First-principles data

| Compound | Space group | System | Method | Remark | ²⁹Si isotropic hyperfine coupling constant [MHz] | Anisotropic HF interaction constant b for ²⁹Si (defined by A∥ = a + 2b) [MHz] |
|---|---|---|---|---|---|---|
| 3C-SiC | F-43m | Mo on Si's site, 3C polytype, charge 0, spin 1, about Td symmetry, nucleus: Si with 4 C at 1.87 to 1.89 Å, 3.12 Å from the atom with the most spin, mean of 12 alike | PBEsol on HSE06 geometries | the isotropic part lacks core polarization | -25.6 | -1.40 |